{"compound": "ZnAl2SiO6", "space_group": "No. 64", "method": "PET-MAD, harmonic, on a structure that the potential relaxed and DFT didn't", "lowest optical phonon at Γ (negative if imaginary) by a learned potential [cm⁻¹]": 93, "highest phonon at Γ without the LO shift by a learned potential [cm⁻¹]": 986, "lowest phonon among the waves that double the cell (negative if imaginary) by a learned potential [cm⁻¹]": 76, "most imaginary phonon (negative, or 0 if there is none) by a learned potential [cm⁻¹]": 0, "top of the phonon spectrum by a learned potential [cm⁻¹]": 1056, "mean phonon frequency by a learned potential [cm⁻¹]": 475}
{"compound": "Lu2Zn2O5", "space_group": "No. 58", "method": "PET-MAD, harmonic, on a structure that the potential relaxed and DFT didn't", "lowest optical phonon at Γ (negative if imaginary) by a learned potential [cm⁻¹]": 57, "highest phonon at Γ without the LO shift by a learned potential [cm⁻¹]": 629, "lowest phonon among the waves that double the cell (negative if imaginary) by a learned potential [cm⁻¹]": 34, "most imaginary phonon (negative, or 0 if there is none) by a learned potential [cm⁻¹]": 0, "top of the phonon spectrum by a learned potential [cm⁻¹]": 643, "mean phonon frequency by a learned potential [cm⁻¹]": 290}
{"compound": "Ba2PF", "space_group": "No. 62", "method": "PET-MAD, harmonic, on a structure that the potential relaxed and DFT didn't", "lowest optical phonon at Γ (negative if imaginary) by a learned potential [cm⁻¹]": 30, "highest phonon at Γ without the LO shift by a learned potential [cm⁻¹]": 285, "lowest phonon among the waves that double the cell (negative if imaginary) by a learned potential [cm⁻¹]": 16, "most imaginary phonon (negative, or 0 if there is none) by a learned potential [cm⁻¹]": 0, "top of the phonon spectrum by a learned potential [cm⁻¹]": 286, "mean phonon frequency by a learned potential [cm⁻¹]": 136}
{"compound": "YSbSe4", "space_group": "No. 31", "method": "PET-MAD, harmonic, on a structure that the potential relaxed and DFT didn't", "lowest optical phonon at Γ (negative if imaginary) by a learned potential [cm⁻¹]": 26, "highest phonon at Γ without the LO shift by a learned potential [cm⁻¹]": 278, "lowest phonon among the waves that double the cell (negative if imaginary) by a learned potential [cm⁻¹]": 17, "most imaginary phonon (negative, or 0 if there is none) by a learned potential [cm⁻¹]": 0, "top of the phonon spectrum by a learned potential [cm⁻¹]": 284, "mean phonon frequency by a learned potential [cm⁻¹]": 124}
{"compound": "La2WO5(O2)", "space_group": "P3", "method": "PET-MAD, harmonic, on a structure that the potential relaxed and DFT didn't", "lowest optical phonon at Γ (negative if imaginary) by a learned potential [cm⁻¹]": 58, "highest phonon at Γ without the LO shift by a learned potential [cm⁻¹]": 900, "lowest phonon among the waves that double the cell (negative if imaginary) by a learned potential [cm⁻¹]": 12, "most imaginary phonon (negative, or 0 if there is none) by a learned potential [cm⁻¹]": 0, "top of the phonon spectrum by a learned potential [cm⁻¹]": 904, "mean phonon frequency by a learned potential [cm⁻¹]": 339}
{"compound": "Cu2Zn3S4", "space_group": "No. 8", "method": "a learned potential, harmonic, on a structure that the potential relaxed and DFT didn't", "lowest optical phonon at Γ (negative if imaginary) by a learned potential [cm⁻¹]": 6, "highest phonon at Γ without the LO shift by a learned potential [cm⁻¹]": 410, "lowest phonon among the waves that double the cell (negative if imaginary) by a learned potential [cm⁻¹]": 3, "most imaginary phonon (negative, or 0 if there is none) by a learned potential [cm⁻¹]": 0, "top of the phonon spectrum by a learned potential [cm⁻¹]": 434, "mean phonon frequency by a learned potential [cm⁻¹]": 204}
{"compound": "NdZr3Ta2", "space_group": "No. 129", "method": "PET-OMat, harmonic, on a structure that the potential relaxed and DFT didn't", "lowest optical phonon at Γ (negative if imaginary) by a learned potential [cm⁻¹]": 4, "highest phonon at Γ without the LO shift by a learned potential [cm⁻¹]": 187, "lowest phonon among the waves that double the cell (negative if imaginary) by a learned potential [cm⁻¹]": 2, "most imaginary phonon (negative, or 0 if there is none) by a learned potential [cm⁻¹]": 0, "top of the phonon spectrum by a learned potential [cm⁻¹]": 187, "mean phonon frequency by a learned potential [cm⁻¹]": 98}
{"compound": "LaNiB", "space_group": "No. 64", "method": "PET-MAD, harmonic, on a structure that the potential relaxed and DFT didn't", "lowest optical phonon at Γ (negative if imaginary) by a learned potential [cm⁻¹]": 22, "highest phonon at Γ without the LO shift by a learned potential [cm⁻¹]": 645, "lowest phonon among the waves that double the cell (negative if imaginary) by a learned potential [cm⁻¹]": 20, "most imaginary phonon (negative, or 0 if there is none) by a learned potential [cm⁻¹]": 0, "top of the phonon spectrum by a learned potential [cm⁻¹]": 646, "mean phonon frequency by a learned potential [cm⁻¹]": 237}
{"compound": "SrLa2CuO5", "space_group": "C2/m", "method": "PET-OMat, harmonic, on a structure that the potential relaxed and DFT didn't", "lowest optical phonon at Γ (negative if imaginary) by a learned potential [cm⁻¹]": 67, "highest phonon at Γ without the LO shift by a learned potential [cm⁻¹]": 508, "lowest phonon among the waves that double the cell (negative if imaginary) by a learned potential [cm⁻¹]": 35, "most imaginary phonon (negative, or 0 if there is none) by a learned potential [cm⁻¹]": 0, "top of the phonon spectrum by a learned potential [cm⁻¹]": 540, "mean phonon frequency by a learned potential [cm⁻¹]": 249}
{"compound": "PtSn3O5", "space_group": "No. 8", "method": "PET-MAD, harmonic, on a structure that the potential relaxed and DFT didn't", "lowest optical phonon at Γ (negative if imaginary) by a learned potential [cm⁻¹]": 11, "highest phonon at Γ without the LO shift by a learned potential [cm⁻¹]": 765, "lowest phonon among the waves that double the cell (negative if imaginary) by a learned potential [cm⁻¹]": -28, "most imaginary phonon (negative, or 0 if there is none) by a learned potential [cm⁻¹]": -28, "top of the phonon spectrum by a learned potential [cm⁻¹]": 776}
{"compound": "In2CrO3", "space_group": "No. 147", "method": "PET-OMat, harmonic, on a structure that the potential relaxed and DFT didn't", "lowest optical phonon at Γ (negative if imaginary) by a learned potential [cm⁻¹]": 12, "highest phonon at Γ without the LO shift by a learned potential [cm⁻¹]": 634, "lowest phonon among the waves that double the cell (negative if imaginary) by a learned potential [cm⁻¹]": 4, "most imaginary phonon (negative, or 0 if there is none) by a learned potential [cm⁻¹]": 0, "top of the phonon spectrum by a learned potential [cm⁻¹]": 634, "mean phonon frequency by a learned potential [cm⁻¹]": 303}
{"compound": "KNbF6", "space_group": "Fm-3m", "method": "a learned potential, harmonic, on a structure that the potential relaxed and DFT didn't", "lowest optical phonon at Γ (negative if imaginary) by a learned potential [cm⁻¹]": -7, "highest phonon at Γ without the LO shift by a learned potential [cm⁻¹]": 703, "lowest phonon among the waves that double the cell (negative if imaginary) by a learned potential [cm⁻¹]": 6, "top of the phonon spectrum by a learned potential [cm⁻¹]": 705}
{"compound": "NbNi2As3", "space_group": "No. 187", "method": "PET-MAD, harmonic, on a structure that the potential relaxed and DFT didn't", "lowest optical phonon at Γ (negative if imaginary) by a learned potential [cm⁻¹]": 109, "highest phonon at Γ without the LO shift by a learned potential [cm⁻¹]": 253, "lowest phonon among the waves that double the cell (negative if imaginary) by a learned potential [cm⁻¹]": 54, "most imaginary phonon (negative, or 0 if there is none) by a learned potential [cm⁻¹]": 0, "top of the phonon spectrum by a learned potential [cm⁻¹]": 271, "mean phonon frequency by a learned potential [cm⁻¹]": 176}
{"compound": "SrTiNb2N5", "space_group": "Immm", "method": "PET-MAD, harmonic, on a structure that the potential relaxed and DFT didn't", "lowest optical phonon at Γ (negative if imaginary) by a learned potential [cm⁻¹]": 11, "highest phonon at Γ without the LO shift by a learned potential [cm⁻¹]": 686, "lowest phonon among the waves that double the cell (negative if imaginary) by a learned potential [cm⁻¹]": -83, "most imaginary phonon (negative, or 0 if there is none) by a learned potential [cm⁻¹]": -83, "top of the phonon spectrum by a learned potential [cm⁻¹]": 723}
{"compound": "Ru6Si", "space_group": "Cmcm", "method": "PET-MAD, harmonic, on a structure that the potential relaxed and DFT didn't", "lowest optical phonon at Γ (negative if imaginary) by a learned potential [cm⁻¹]": 14, "highest phonon at Γ without the LO shift by a learned potential [cm⁻¹]": 418, "lowest phonon among the waves that double the cell (negative if imaginary) by a learned potential [cm⁻¹]": 7, "most imaginary phonon (negative, or 0 if there is none) by a learned potential [cm⁻¹]": 0, "top of the phonon spectrum by a learned potential [cm⁻¹]": 468, "mean phonon frequency by a learned potential [cm⁻¹]": 199}
{"compound": "ZrSeF2", "space_group": "P-1", "method": "PET-MAD, harmonic, on a structure that the potential relaxed and DFT didn't", "lowest optical phonon at Γ (negative if imaginary) by a learned potential [cm⁻¹]": 20, "highest phonon at Γ without the LO shift by a learned potential [cm⁻¹]": 627, "lowest phonon among the waves that double the cell (negative if imaginary) by a learned potential [cm⁻¹]": 8, "most imaginary phonon (negative, or 0 if there is none) by a learned potential [cm⁻¹]": 0, "top of the phonon spectrum by a learned potential [cm⁻¹]": 645, "mean phonon frequency by a learned potential [cm⁻¹]": 242}